Computed values

InGaZnO4 with an amorphous structure, O atom (neighbours Zn at 1.97 Å (which has 4 O), Zn at 1.98 Å (4 O), In at 2.09 Å (5 O), Zn at 2.27 Å (4 O); 2.37 Å from the defect) at an O vacancy (charge 0; the missing O was bonded to 1 In and 3 Zn; nearest metals Zn at 1.7 Å, Zn at 1.9 Å, In at 2.0 Å, Zn at 2.5 Å and Ga at 3.5 Å), broadening = 1 eV, energy calibrated to expt. ZnO peak
functional: LAK with a full core hole on r2SCAN geometries
remark: such values missed their lab check; a learned potential made the glass; it may ionize in a larger cell
onset of the O K-edge absorption (where the cross-section reaches 0.25 Mb): 531.56 eV
centroid of the O K-edge absorption (over 528 to 548 eV): 538.14 eV
peak energy of the O K-edge absorption (1st of 3 peaks): 533.6 eV
peak energy of the O K-edge absorption (2nd of 3 peaks): 536.7 eV
peak energy of the O K-edge absorption (3rd of 3 peaks): 542.4 eV

amorphous In-Zn mixed oxide with a molar In-to-Zn ratio of 1:3, O atom (neighbours Zn at 1.92 Å (which has 4 O), Zn at 2.01 Å (4 O), Zn at 2.04 Å (4 O), In at 2.09 Å (6 O)), sample 3, generated by quenching, no defect introduced, smeared by 1 eV, energy axis anchored to the peak position measured for ZnO
functional: r2SCAN with a full core hole
remark: such values missed their lab check; a learned potential made the glass
onset of the O K-edge absorption (where the cross-section reaches 0.25 Mb): 531.85 eV
centroid of the O K-edge absorption (over 528 to 548 eV): 538.67 eV
peak energy of the O K-edge absorption (1st of 3 peaks): 534.2 eV
peak energy of the O K-edge absorption (2nd of 3 peaks): 536.1 eV
peak energy of the O K-edge absorption (3rd of 3 peaks): 538.5 eV